{"formula": "B₆Co₂₁Ge₂", "sg": "Fm3̄m", "experimental value": "saturation moment per atom 0.406 μB (tau (Cr23C6 type), per Co atom, extrapolated to 0 K and infinite field)", "xc": "GGA-PBEsol", "net magnetization [Bohr magnetons per atom]": 0.65}
{"formula": "LiCrSi2O6", "sg": "C2/c", "xc": "r2SCAN+U", "remark": "the magnetic order is undecided", "net magnetization [Bohr magnetons per atom]": 0.00}
{"formula": "Mn₃Pd₅", "sg": "P4/mmm", "xc": "r²SCAN", "net magnetization [Bohr magnetons per atom]": 0.54}
{"formula": "Cu2Se3", "sg": "Fdd2", "xc": "B3LYP", "net magnetization [Bohr magnetons per atom]": 0.00}
{"formula": "MgAl2SnN4", "sg": "I-42m", "xc": "r²SCAN", "net magnetization [Bohr magnetons per atom]": 0.00}
{"formula": "Cs₂P₂S₆", "sg": "Immm", "xc": "r2SCAN+rVV10", "net magnetization [Bohr magnetons per atom]": 0.00}
{"formula": "HgNd₄S₂", "sg": "R3̄m", "xc": "r²SCAN", "remark": "4f moments left out", "net magnetization [Bohr magnetons per atom]": 0.00}
{"formula": "Ca₃CdTe₄", "sg": "P4̄3m", "xc": "r²SCAN", "net magnetization [Bohr magnetons per atom]": 0.00}
{"formula": "NO₂Zr₅", "sg": "C2/c", "xc": "r²SCAN", "net magnetization [Bohr magnetons per atom]": 0.00}
{"formula": "AgCs₂Zn₂", "sg": "R3̄m", "xc": "r²SCAN", "net magnetization [Bohr magnetons per atom]": 0.00}
{"formula": "LiTi4O8", "sg": "F-43m", "xc": "r²SCAN", "net magnetization [Bohr magnetons per atom]": 0.00}
{"formula": "CaGa₂Li₄", "sg": "P4₂/mnm", "xc": "r²SCAN", "net magnetization [Bohr magnetons per atom]": 0.00}
{"formula": "CdAl4As4S", "sg": "Imm2", "xc": "r²SCAN", "net magnetization [Bohr magnetons per atom]": 0.00}
{"formula": "BaAuP", "sg": "P63/mmc", "xc": "r²SCAN", "net magnetization [Bohr magnetons per atom]": 0.00}
{"formula": "CaMg3SiN4", "sg": "I41/a", "xc": "HSE06", "net magnetization [Bohr magnetons per atom]": 0.00}
{"formula": "As₂LaLi₃", "sg": "P3̄m1", "xc": "r2SCAN+rVV10", "net magnetization [Bohr magnetons per atom]": 0.00}
{"formula": "Nb₂O₉Sr₄", "sg": "P3̄c1", "xc": "r²SCAN", "net magnetization [Bohr magnetons per atom]": 0.00}
{"formula": "GaGe₃Ni₄", "sg": "Pmc2₁", "xc": "r²SCAN", "net magnetization [Bohr magnetons per atom]": 0.00}
{"formula": "Ba₂Cu₃O₅", "sg": "Cmmm", "xc": "r2SCAN+U", "net magnetization [Bohr magnetons per atom]": 0.00}
{"formula": "LiYS2", "sg": "R-3m", "xc": "r²SCAN", "net magnetization [Bohr magnetons per atom]": 0.00}
{"formula": "NbPdTi₂", "sg": "Fm3̄m", "xc": "r²SCAN", "remark": "the magnetic order is undecided", "net magnetization [Bohr magnetons per atom]": 0.04}
{"formula": "Hf3CuO", "sg": "Cmcm", "xc": "r²SCAN", "net magnetization [Bohr magnetons per atom]": 0.00}
{"formula": "AlCo₃O₆", "sg": "R3", "xc": "r2SCAN+U", "net magnetization [Bohr magnetons per atom]": 0.00}
{"formula": "La3YS6", "sg": "R-3", "xc": "r2SCAN+rVV10", "net magnetization [Bohr magnetons per atom]": 0.00}
{"formula": "PdTeCl2", "sg": "P-1", "xc": "r2SCAN+rVV10", "net magnetization [Bohr magnetons per atom]": 0.00}
{"formula": "PrSbTe", "sg": "P4/nmm", "xc": "r²SCAN", "remark": "4f moments left out", "net magnetization [Bohr magnetons per atom]": 0.00}
{"formula": "Li₄Ni₃O₁₆Ti₅", "sg": "P2₁", "xc": "r2SCAN+U", "remark": "the magnetic order is undecided", "net magnetization [Bohr magnetons per atom]": 0.14}
{"formula": "Mg2Si", "sg": "Fm-3m", "xc": "r²SCAN", "net magnetization [Bohr magnetons per atom]": 0.00}
{"formula": "Ni₅SiZn₂", "sg": "I4/mmm", "xc": "r²SCAN", "net magnetization [Bohr magnetons per atom]": 0.00}
{"formula": "cubic FeO₄V₂", "experimental value": "saturation moment per atom 0.279 μB (spinel)", "xc": "r2SCAN+U", "net magnetization [Bohr magnetons per atom]": 0.00}
{"formula": "BiCSc₂", "sg": "P6₃/mmc", "xc": "r²SCAN", "net magnetization [Bohr magnetons per atom]": 0.00}
{"formula": "AsK", "sg": "P2₁2₁2₁", "xc": "HSE06", "net magnetization [Bohr magnetons per atom]": 0.00}